Calculated properties

[hybrid DFT (HSE06)] A15 Mo3Pt (Pm-3n), Ir substituting for Pt, 25% Ir (remark: doubtful): mean density of states in a window of roughly ±0.4 eV centred on E_F = 0.864 states/eV per atom
[DFT (LDA)] Co3Cu2Al8 (Cmmm, #65), substitutional Ir on the Co site (8-fold site), 1 in 6: mean density of states in a window of roughly ±0.4 eV centred on E_F = 0.367 states/eV per atom
[SG4] CaCuBi (P6_3mc, #186), substitutional Te on the Bi site, 1 in 8: mean density of states in a window of roughly ±0.4 eV centred on E_F = 0.279 states/eV per atom
[DFT (r2SCAN)] Ca2Cu7Al3 (P2/m), Si substituting for Al (next to 2 Al and 6 Cu), 1 in 6: mean density of states in a window of roughly ±0.4 eV centred on E_F = 0.401 states/eV per atom
[DFT-PBEsol] PdNiGe (P4/nmm, #129), substitutional Mg on the Ni site, 1 in 8: mean density of states in a window of roughly ±0.4 eV centred on E_F = 0.380 states/eV per atom
[DFT (r2SCAN)] TaWCr2 (Fm-3m, #225), substitutional vanadium on the Cr site, 1 in 16: mean density of states in a window of roughly ±0.4 eV centred on E_F = 0.618 states/eV per atom
[hybrid DFT (HSE06)] SrMgIrGe2 (I-4m2, #119), neutral Ge self-interstitial, 25-atom cell: mean density of states in a window of roughly ±0.4 eV centred on E_F = 0.357 states/eV per atom
[DFT (r2SCAN)] Sr3FeN3 (P6_3/m, #176), substitutional Ba on the Sr site, 1 in 12: mean density of states in a window of roughly ±0.4 eV centred on E_F = 0.205 states/eV per atom, total spin moment per cell = 0.012 Bohr magnetons, maximum spin magnetic moment on a single atom = 1.775 Bohr magnetons
[hybrid DFT (HSE06)] Ir7Ga (Fm-3m, #225), neutral C interstitial, 32-atom cell: mean density of states in a window of roughly ±0.4 eV centred on E_F = 0.549 states/eV per atom
[AM05] ZnCdW2Se8 (P2, #3): mean density of states in a window of roughly ±0.4 eV centred on E_F = 0.412 states/eV per atom
[DFT-PBEsol] NaLa2IrO6 (P21/c): mean density of states in a window of roughly ±0.4 eV centred on E_F = 0.448 states/eV per atom, spin polarization around the Fermi energy = -59.73 %, maximum spin magnetic moment on a single atom = 0.900 Bohr magnetons
[r2SCAN+D3(BJ)] TaNb2WS8 (P-6m2, #187): mean density of states in a window of roughly ±0.4 eV centred on E_F = 0.507 states/eV per atom
[r2SCAN+SOC] La4As2SbBi (P2/m, #10), neutral missing La atom (next to 3 As, 2 Bi and 1 Sb), 32-atom cell: mean density of states in a window of roughly ±0.4 eV centred on E_F = 0.348 states/eV per atom
[HISS] Ca2AgSi3 (Fmmm, #69): mean density of states in a window of roughly ±0.4 eV centred on E_F = 0.126 states/eV per atom
[DFT (r2SCAN)] Pd5Al3 (Pbam, #55), substitutional Cd on the Pd site (next to 6 Al and 7 Pd), 1 in 20: mean density of states in a window of roughly ±0.4 eV centred on E_F = 0.332 states/eV per atom
[vdW-DF3-opt2] Hf3Ni2Si4 (C2/m, #12), substitutional Ge on the Si site (3-fold site), 1 in 12: mean density of states in a window of roughly ±0.4 eV centred on E_F = 0.382 states/eV per atom